Simulation summary

The (010) surface of CeLaAl2Si2 in Imm2 (4.3 Å film) was studied in DFT (PBE), where its spin polarization around the Fermi energy equals 67.44 % and its max. atomic spin moment m_s equals 0.804 Bohr magnetons. Within optB86b-vdW, a 2D sheet of SbVSe₄ in No. 10 (1 monolayer) (remark: doubtful) is found to have a spin polarization around the Fermi energy of 35.42 %. Within DFT (PBE), a (1 0 0)-oriented surface of Mn-Fe-Sn compound Mn₂FeSn in No. 40 (6.4 Å thick layer) is found to have a spin polarization around the Fermi energy of -33.53 % and a max. atomic spin moment m_s of 3.365 Bohr magnetons. Within DFT (PBEsol), a (0001)-oriented surface of cerium oxide (Ce₂O₃) in No. 164 (11.9 Å thick layer) is found to have a spin polarization around the Fermi energy of 97.06 % and a max. atomic spin moment m_s of 0.913 Bohr magnetons. Within rev-vdW-DF2, a 2D sheet of CrBiS₂Br₂ in No. 25 (2-layer slab) is found to have a spin polarization around the Fermi energy of 99.98 % and a max. atomic spin moment m_s of 2.981 Bohr magnetons. the (1 1 1) Cu3Au-type Pt₃Mn surface (11.2 Å thick layer) was studied in revPBE, where its spin polarization around the Fermi energy equals 7.61 % and its max. atomic spin moment m_s equals 3.975 Bohr magnetons. Within DFT (PBEsol), CoTi in Pm-3m (remark: doubtful) is found to have a spin polarization around the Fermi energy of 5.23 % and a max. atomic spin moment m_s of 0.589 Bohr magnetons. Within r2SCAN meta-GGA, Sb-site As (As_{Sb}) in half-Heusler PtMnSb (1/8 substitution) (remark: doubtful: the average over energy may be far from the value at the Fermi level itself, and can even change the other way) is found to have a spin polarization around the Fermi energy of 45.76 %.